Computed values

- monoclinic HfO₂(-111) hydroxylated to 2.3 bridged and 2.3 terminal OH groups/nm², surface Hf atom (bonded to 6 O, and to F of the adsorbate; 1.6 Å below the adsorbate-free surface's top heavy atom; one of 2 alike) beside intact adsorbed SiF4, 0.76 nm⁻² coverage: r2SCAN+rVV10 shortest bond length Hf-O 2.02 Å, longest bond length Hf-O 2.25 Å, bond length Hf-F (to the adsorbate) 2.16 Å
- clean Si(001)-(2×1) with a single subsurface P dopant atom just under the site, reaction AsH3(g) → AsH2* + H* (dissociative adsorption) at the two atoms of one dimer (bare Si and bare Si), 2.36 nm² surface cell: rev-vdW-DF2//r2SCAN+rVV10 (remark: not checked against measurements) reaction energy (from the separated reactants to the product) -2.30 eV
- Σ25 (710)[001] symmetric tilt grain boundary in bcc W: PBEsol+SOC + Landauer transport (remark: the same calculation in r2SCAN missed its lab check) specific resistance 0.802 fΩ m², mean electron reflection probability 39.5 %, Landauer conductance per area 0.4925 ×10¹⁵ S/m²
- O interstitial in an Pt(111)-electroded amorphous Al₂O₃ stack, 1.5 Å from the outermost atomic plane of the electrode at interface 2, 9.9×10¹³ cm⁻²: r2SCAN (remark: one site in one model; includes a wider rearrangement of the stack; only its sign was checked against measurements) shift of the electron barrier (positive if the effective work function rises) 0.04 eV
- dissociation of adsorbed cyclo[CH₂CH₂CHCHCH] into adsorbed CpH and H on the Al/Rh-terminated RhAl(110) surface: RPBE//rev-vdW-DF2 activation barrier from the adsorbed reactant 0.71 eV
- Al₇BN₈ in Cm, no. 8, point defect As_B, alloy with ordered site occupancies: HSE06 (remark: this charge state isn't settled) distance from the As atom to its nearest neighbour, N (charge -4) 1.97 Å, displacement of the As atom from the lattice site (charge -4) 0.21 Å
- R3c-LiNbO₃, 180° wall on (11-20), Y wall, both axes perpendicular to the polar direction strained by +1%: r2SCAN+rVV10 mean bond length of Li (inside a domain) 2.152 Å, mean bond length of Nb (inside a domain) 2.006 Å, mean bond length of Li (at the wall) 2.164 Å, mean bond length of Nb (at the wall) 1.996 Å, mean bond length of Li (at the moving wall's transition state) 2.144 Å, mean bond length of Nb (at the moving wall's transition state) 1.997 Å
- gas-phase reaction HfCp2Cl2 + Si(OH)(NH2)3 → Hf(OSi(NH2)3)CpCl2 + CpH, second reactant: a molecular model of a silanol on nitride; surface modeled: silicon nitride: transition-state theory with Eckart tunneling on r2SCAN-D4//ωB97X-D3(BJ) (remark: not checked against measurements; another of the model's groups binds in the highest saddle, which may lie too low) log10 of the rate constant in cm³ molecule⁻¹ s⁻¹ (100 °C, high-pressure limit) -19.8, log10 of the rate constant in cm³ molecule⁻¹ s⁻¹ (200 °C, high-pressure limit) -19.3, log10 of the rate constant in cm³ molecule⁻¹ s⁻¹ (300 °C, high-pressure limit) -18.9, log10 of the rate constant in cm³ molecule⁻¹ s⁻¹ (400 °C, high-pressure limit) -18.7
- amorphous InGaZnO4 of low density (5.53 g/cm³), O atom (neighbours Ga at 1.85 Å (which has 4 O), Zn at 2.03 Å (3 O), In at 2.07 Å (5 O); 3.57 Å from the defect) at an O vacancy holding one H (charge +1; as H on metal; the missing O was bonded to 3 In and 1 Zn; nearest metals In at 1.8 Å, In at 2.5 Å, In at 2.8 Å, In at 2.9 Å and Zn at 3.0 Å): r2SCAN (remark: not checked against measurements; a learned potential made the glass; without the cell's charged background, about 0.2 eV higher per unit of positive charge; with the core hole its sign may differ) initial-state O 1s binding-energy shift (relative to its element's mean in the defect-free film) -0.12 eV, initial-state O 1s binding-energy shift (relative to the same atom without the defect) 0.96 eV
- In-Zn-O in the amorphous phase (In:Zn at. ratio 1:5), O atom (bonded to 2 In and 2 Zn; 3.08 Å from the defect) at an O vacancy (charge 0; the missing O was bonded to 4 Zn; nearest metals Zn at 1.5 Å, Zn at 1.8 Å, Zn at 2.0 Å, Zn at 2.4 Å and Zn at 3.2 Å): r2SCAN (remark: not checked against measurements; a learned potential made the glass; with the core hole its sign may differ) initial-state O 1s binding-energy shift (relative to its element's mean in the defect-free film) -0.06 eV, initial-state O 1s binding-energy shift (relative to the same atom without the defect) -0.03 eV
- Cu 6-atom cluster on the bare (001) face of tetragonal W₂N (β-Mo₂N-type), lowest-energy geometry found, no chemical reaction with the support: r2SCAN+rVV10 (remark: this method missed its lab check; the program warned about an electronic state; the slab's magnetism may be an artefact; the surface is metastable, as it has a lower form; the flat form isn't level) binding energy per atom against isolated adatoms (positive if bound) 0.09 eV, energy to detach one atom as an isolated adatom -0.01 eV
- isolated neutral Tc–Bi atom pair, most stable electronic state found, plus sign indicates excess positive charge on the Bi side: scalar-relativistic r2SCAN dipole moment (0.4 Å apart) -3.59 D, dipole moment (0.45 Å apart) -3.14 D, dipole moment (0.5 Å apart) -6.08 D, dipole moment (0.6 Å apart) 3.43 D, dipole moment (0.7 Å apart) 2.95 D, dipole moment (0.8 Å apart) 2.84 D